Computed values

r2SCAN meta-GGA run on Mo at the Σ3 (112)[1-10] symmetric tilt grain boundary in bcc W, one solute atom per 0.74 nm² (remark: not checked against measurements) finished: free-surface segregation energy from a substitutional site in bulk W (negative if bound) (solute at its most stable site on either fracture surface) = -0.35 eV
r2SCAN meta-GGA run on S at the coincidence interface of W(001) with TiN(001), one solute atom per 0.80 nm², matched at 8:9 surface cells, rotated by 45°, TiN strained by -0.2% and -0.2% (remark: not checked against measurements; an idealized interface, with no sites tried inside the TiN) finished: free-surface segregation energy from a substitutional site in bulk W (negative if bound) (solute on the TiN fracture surface) = -3.75 eV